{"compound": "Al2Be2Si2P5N", "space_group": "P1", "system": "uniaxial strain ε = -2.4% along [100]", "method": "SevenNet-l3i5 (machine-learned potential)", "strain energy [meV/atom]": 2.443, "uniaxial tensile stress (negative in compression) [GPa]": -2.016}
{"compound": "GaAl2In3Sb6", "space_group": "C2/m", "method": "HSE06 hybrid DFT", "remark": "without LO-TO splitting", "maximum zone-center phonon frequency (no LO-TO splitting) [cm-1]": 215}